Simulation summary

Formula & Space group & System & Functional & Remark & Formation enthalpy [eV] \\
\hline
HfWC & P3m1 & neutral Va$_{C}$, pure-element reservoirs, 27-atom supercell & DFT (PBEsol) & - & 2.7 \\
ZrMoTe$_{4}$ & P2$_{1}$/m & neutral Va$_{Zr}$, pure-element reservoirs, 24-atom supercell & r2SCAN+rVV10 & - & 4.7 \\
SnGe3S2Se2 & Pm & neutral S interstitial, 32-atom cell, from the pure elements & rVV10 & - & 0.8 \\
CaB3C3 & R3m & neutral H interstitial, 28-atom cell, from the pure elements & DFT (PBE) & doubtful: it includes the strain energy of another functional's geometry & 1.5 \\
AuCuSn$_{2}$ & R3 & neutral Va$_{Cu}$ (site 3 of 3), pure-element reservoirs, 24-atom supercell & SCAN & doubtful: it includes the strain energy of another functional's geometry & 0.5 \\
CdHgS2 & P3m1 & neutral S vacancy (site 5 of 6), 36-atom cell, from the pure elements & MACE-MPA-0+D3(BJ) (machine-learned potential) & - & 2.2 \\
Al$_{2}$O$_{3}$ (aluminum oxide) & R3m & neutral Va$_{Al}$ (5-fold site), 35-site supercell, μ_O at the O-rich limit & r2SCAN+D3(BJ)-ATM & - & 4.1 \\
InGaN2 & P3m1 & neutral In vacancy, 36-atom cell, from the pure elements & DFT (PBEsol) & - & 6.2 \\
A7 antimony & - & neutral H$_{i}$, pure-element reservoirs, 32-atom supercell & DFT (PBEsol) & - & 1.0 \\
TaWS$_{2}$Se$_{2}$ & P3m1 & neutral F$_{i}$, pure-element reservoirs, 24-atom supercell & PBE+D3(BJ) & - & -0.7 \\
WMoS$_{2}$Se$_{2}$ & P-6m2 & neutral Mo$_{Se}$, pure-element reservoirs, 24-atom supercell & PET-OMat-S (machine-learned potential) & doubtful: it includes the strain energy of another functional's geometry & 4.6 \\
C54 titanium disilicide & Fddd & neutral Si$_{Ti}$, (010) biaxial strain ε = -3%, 36-atom cell, Si-rich limit & DFT (r2SCAN) & doubtful: it includes the strain energy of another functional's geometry & 3.2 \\
YLuCl6 & P-6 & neutral O interstitial, 24-atom cell, from the pure elements & DFT (PBEsol) & doubtful: it relaxed to a cell whose proportions differ from the given one's by over 8% & 0.4 \\
Zn$_{2}$SSe & P-4m2 & neutral Va$_{Zn}$, pure-element reservoirs, 32-atom supercell & DFT (PBEsol) & - & 3.5 \\
beta-beryllia & - & neutral Va$_{Be}$, 32-site supercell, μ_O at the O-rich limit & DFT (r2SCAN) & - & 3.4 \\
Sn$_{3}$Ge$_{5}$ & P3m1 & neutral Va$_{Sn}$ (next to 3 Ge and 1 Sn), 32-site supercell, μ_Sn at the Sn-rich limit & DFT (PBEsol) & doubtful: it includes the strain energy of another functional's geometry & 0.9 \\